Computed values

[Meep, on r2SCAN with the gap of HSE06] layered hexagonal MgMoN2: wire-grid polarizer extinction ratio at 365 nm = 22.2 dB, wire-grid polarizer transmittance at 365 nm = 66 %
[Meep, on r2SCAN] Zr6Re2Os [Cmcm]: wire-grid polarizer extinction ratio at 365 nm = 40.6 dB, wire-grid polarizer transmittance at 365 nm = 64 %
[Meep, on r2SCAN with the gap of HSE06] ReAlSi [I4mm]: wire-grid polarizer extinction ratio at 365 nm = 21.9 dB, wire-grid polarizer transmittance at 365 nm = 48 %
[Meep, on r2SCAN] BaSbAs [P21/m]: wire-grid polarizer extinction ratio at 365 nm = 21.8 dB, wire-grid polarizer transmittance at 365 nm = 66 %
[Meep, on r2SCAN+U with the gap of HSE06] Ni5O8 [R-3m]: wire-grid polarizer extinction ratio at 365 nm = 25.8 dB, wire-grid polarizer transmittance at 365 nm = 66 %
[Meep, on PBEsol] WGeSi [P4/nmm], gap: HSE06, wavelength: 365, period: 100, width: 30, height: 150: wire-grid polarizer extinction ratio at 365 nm = 50.1 dB, wire-grid polarizer transmittance at 365 nm = 56 %
[Meep, on r2SCAN with the gap of HSE06] 3R-WSe2: wire-grid polarizer extinction ratio at 365 nm = 39.1 dB, wire-grid polarizer transmittance at 365 nm = 59 %
[Meep, on r2SCAN] Ta2Os3IrZn2 [P4/mmm]: wire-grid polarizer extinction ratio at 365 nm = 45.0 dB, wire-grid polarizer transmittance at 365 nm = 61 %
[Meep, on r2SCAN] La2RuOs3 [R-3m], gap: HSE06, wavelength: 365, period: 100, width: 30, height: 150: wire-grid polarizer extinction ratio at 365 nm = 32.9 dB, wire-grid polarizer transmittance at 365 nm = 67 %
[Meep, on r2SCAN with the gap of HSE06] RuGaAl [Fdd2]: wire-grid polarizer extinction ratio at 365 nm = 45.5 dB, wire-grid polarizer transmittance at 365 nm = 61 %
[Meep, on r2SCAN+rVV10 with the gap of HSE06] Sc2GeSe4 [R-3m]: wire-grid polarizer extinction ratio at 365 nm = 59.2 dB, wire-grid polarizer transmittance at 365 nm = 57 %
[Meep, on r2SCAN with the gap of HSE06] Ba2AuSb [Fm-3m]: wire-grid polarizer extinction ratio at 365 nm = 23.2 dB, wire-grid polarizer transmittance at 365 nm = 66 %